compound	space group	system	functional	remark	result
cubic In4PAs3	P-43m, no. 215	+1.6% [111] uniaxial strain	r2SCAN	-	mean atomic volume 28.0 Å³/atom
orthorhombic iron nickel boride (FeNiB)	Fmmm, no. 69	-1.5% [001] uniaxial strain	PBEsol	-	net magnetization 0.55 μB per atom
rhombohedral cobalt palladium silicide (CoPdSi4)	R-3m, no. 166	-2% [0001] uniaxial strain	rSCAN	doubtful: the average over energy may be far from the value at the Fermi level itself, and can even change the other way	electronic DOS in a window of about ±0.4 eV centered on the Fermi energy 0.206 states/eV per atom
WS3	Pm-3m	+1.5% biaxial strain in the (001) plane	r2SCAN	without LO-TO splitting	highest optical phonon frequency at Γ 357 cm-1
CaBaHfZrO6	Pm	+3% uniaxial strain along [100], other dimensions held	r2SCAN	-	average nearest-neighbour interatomic distance 2.154 Å; d_min(O–first shell) 2.010 Å; longest center-to-vertex distance in the O coordination polyhedron 2.264 Å
rhombohedral CdCsN3O6	R3, no. 146	-	MACE-MPA-0+D3(BJ) (machine-learned potential)	-	E_form -0.90 eV atom⁻¹
Zr2S3Se	-	isolated sheet, under an in-plane biaxial strain of +1.6%	HSE06	-	calculated lowest direct band-gap energy E_dir 1.964 eV
SiC	P63/mmc	-	SevenNet-l3i5 (machine-learned potential)	-	energy per atom referenced to the R3m structure 875.3 meV per atom